Computed values

loss of one H from SiHOC(CF3)(CHC(CF3)(O))* to form SiOC(CF3)(CHC(CF3)(O))* and H* on iridium (211)
functional: harmonic transition-state theory on rev-vdW-DF2
remark: this method missed its lab check on barriers; the saddle has no imaginary mode on a rigid slab; the saddle is mainly another motion than the bond's breaking
log10 of the forward rate constant in s⁻¹ (200 °C): 12.4
log10 of the forward rate constant in s⁻¹ (300 °C): 12.4
log10 of the forward rate constant in s⁻¹ (400 °C): 12.4
log10 of the backward rate constant in s⁻¹ (300 °C, per site at unit coverages): 2.6

reaction HCN* → CH* + N* on Ru(0001) precovered with 9.8 CH per nm², in-plane cell area 1.02 nm²
functional: harmonic transition-state theory on r2SCAN+rVV10//rev-vdW-DF2
remark: the same calculation in rev-vdW-DF2 missed its lab check on clean surfaces' barriers
log10 of the forward rate constant in s⁻¹ (200 °C): 4.3
log10 of the forward rate constant in s⁻¹ (300 °C): 5.8
log10 of the forward rate constant in s⁻¹ (400 °C): 6.9
log10 of the backward rate constant in s⁻¹ (300 °C, per site at unit coverages): -0.1

the reaction RhCp(CO)2* → Rh(cyclo[CCHCHCHCH])(CO)2* + H* on Rh(111) precovered with 12.7 H per nm², 1.57 nm² cell
functional: harmonic transition-state theory on r2SCAN+rVV10//rev-vdW-DF2
remark: the same calculation in rev-vdW-DF2 missed its lab check on clean surfaces' barriers; the slab's lower magnetic state isn't used; may be too fast, as any rise to the separated fragments isn't counted
log10 of the forward rate constant in s⁻¹ (200 °C): 1.0
log10 of the forward rate constant in s⁻¹ (300 °C): 3.1
log10 of the forward rate constant in s⁻¹ (400 °C): 4.6
log10 of the reaction probability per collision from the gas (300 °C, if the layer doesn't block it): 0.0

reaction Mo((CH3)3CN)2(N(CH3)2)* → Mo((CH3)3CN)2* + N(CH3)2* on Mo(110)
functional: harmonic transition-state theory on RPBE//rev-vdW-DF2
log10 of the forward rate constant in s⁻¹ (200 °C): 8.8
log10 of the forward rate constant in s⁻¹ (300 °C): 9.6
log10 of the forward rate constant in s⁻¹ (400 °C): 10.1